Compound	Symmetry	Case	Theory	Result
intermetallic FeCo2	P-3m1	-	DFT-r2SCAN	density 8.56 g/cm³; energy above competing phases 44 meV/atom; cohesive energy 4.81 eV/atom; states at Fermi level 0.67 per eV per atom
CuAu2GeP2	P2_1/c	-	r²SCAN+rVV10	density 9.09 g/cm³; energy above competing phases 59 meV/atom; cohesive energy 3.90 eV/atom; states at Fermi level 0.13 per eV per atom
ZnGa2As2 (zinc gallium arsenide)	P6_3/mmc	-	r²SCAN+rVV10	density 5.66 g/cm³; energy above competing phases 315 meV/atom; cohesive energy 2.81 eV/atom; states at Fermi level 0.28 per eV per atom
K4Mo2O7(O2)	Cm	-	r²SCAN+rVV10	density 3.27 g/cm³; energy above competing phases 59 meV/atom; cohesive energy 4.84 eV/atom
Ni2TiTe3 (nickel titanium telluride)	P2_1/m	-	r²SCAN+rVV10	density 6.72 g/cm³; cohesive energy 4.22 eV/atom; states at Fermi level 0.647 per eV per atom
Cu2TiO4 (copper titanium oxide)	P-1	-	DFT-r2SCAN	density 5.26 g/cm³; energy above competing phases 93 meV/atom; cohesive energy 5.18 eV/atom
Na4Al4Si19 (sodium aluminum silicide)	R3c	non-spin-polarized	LAK	density 2.12 g/cm³
Cu2C (copper carbide)	Cmmm	-	DFT-r2SCAN	density 6.96 g/cm³; energy above competing phases 532 meV/atom; cohesive energy 4.60 eV/atom; states at Fermi level 0.17 per eV per atom
Zn3Be3Se4S2	Cm	-	DFT-r2SCAN	density 4.45 g/cm³; cohesive energy 3.60 eV/atom
Ba2Bi2OSe4	C2/m	-	DFT-r2SCAN	density 6.12 g/cm³; energy above competing phases 52 meV/atom; cohesive energy 3.87 eV/atom
MnWO3(SeO4)	C2/m	-	r²SCAN+U+rVV10	density 5.47 g/cm³; energy above competing phases 167 meV/atom
CaYNiF7 (calcium yttrium nickel fluoride)	Pnma	-	r²SCAN+U	density 3.95 g/cm³; energy above competing phases 68 meV/atom
CaRuSb2Te6	P-1	-	DFT-r2SCAN	density 5.77 g/cm³; energy above competing phases 251 meV/atom; cohesive energy 3.03 eV/atom
CrFeP2 (chromium iron phosphide)	Pmn2_1	-	DFT-r2SCAN	density 5.71 g/cm³; energy above competing phases 55 meV/atom; cohesive energy 4.19 eV/atom; states at Fermi level 0.33 per eV per atom
Fe7Ge	C2/m	-	r²SCAN+rVV10	density 8.17 g/cm³; energy above competing phases -5 meV/atom; cohesive energy 4.89 eV/atom; states at Fermi level 0.40 per eV per atom
Sc3AsO6	P2_1/c	-	r²SCAN+rVV10	density 3.59 g/cm³; energy above competing phases 37 meV/atom; cohesive energy 6.51 eV/atom